DFT results

| crystal | space group | case | theory | remark | result |
|---|---|---|---|---|---|
| tetragonal BiSr$_{2}$BaI$_{2}$Br | No. 123 | - | r2SCAN meta-GGA | - | formation energy -1.79 eV atom⁻¹ |
| orthorhombic CsTlTe (cesium thallium telluride) | No. 62 | (101) facet | r2SCAN meta-GGA | - | γ$_{surf}$ 0.15 J/m² |
| cubic Zn$_{5}$SbO$_{7}$F | No. 198 | - | HSE06 hybrid DFT | - | computed E$_{g}$^dir 3.39 eV; ρ 6.05 g/cm3; formation energy ΔE$_{cp}$ relative to the most competing phases -3 meV atom⁻¹ |
| orthorhombic Co$_{3}$WN$_{4}$ (cobalt tungsten nitride) | No. 31 | - | r2SCAN meta-GGA | - | ρ 7.50 g/cm3; formation energy ΔE$_{cp}$ relative to the most competing phases 93 meV atom⁻¹; cohesive energy 5.25 eV atom⁻¹ |
| orthorhombic ordered Ga$_{0.5}$Al$_{0.5}$Sb (010) surface | No. 31 | - | r²SCAN+rVV10 | - | γ$_{surf}$ 0.67 J/m² |
| monoclinic Mg$_{2}$ZnS$_{3}$ (magnesium zinc sulfide) | No. 9 | - | r2SCAN meta-GGA | - | volume 21.6 Å³ per atom |
| cubic LiYMg$_{6}$ intermetallic | No. 215 | compare: mixture | DFT-LDA | - | LDA equilibrium volume 22.58 Å³ per atom; energy of formation ΔE$_{f}$ (DFT-LDA) -0.015 eV atom⁻¹; largest magnetic moment on any atom from DFT-LDA 0.00 Bohr magnetons |
| Na3CoAu2Sn3 | P-62m | - | r²SCAN+rVV10 | the magnetic order is undecided | maximum magnetic moment on an individual atom 0.99 Bohr magnetons; spontaneous magnetization 0.00 T; magnitude of the spin polarization at the Fermi level 0.00 % |
| tetragonal MnTiO$_{4}$ (manganese titanium oxide) | No. 84 | - | r²SCAN+U | - | ρ 3.82 g/cm3; formation energy ΔE$_{cp}$ relative to the most competing phases 53 meV atom⁻¹ |
| tetragonal ordered Ta$_{0.5}$Nb$_{0.5}$ (100) surface | No. 131 | - | r2SCAN meta-GGA | - | γ$_{surf}$ 2.51 J/m² |
| tetragonal Ba$_{3}$Ge$_{4}$Se | No. 140 | - | HSE06 hybrid DFT | - | computed E$_{g}$^dir 0.90 eV; computed E$_{g}$ (with SOC) 0.91 eV |
| Ca3MgSe4 | Cmmm | - | r²SCAN+rVV10 | - | ρ 3.91 g/cm3; formation energy ΔE$_{cp}$ relative to the most competing phases 27 meV atom⁻¹; cohesive energy 4.50 eV atom⁻¹ |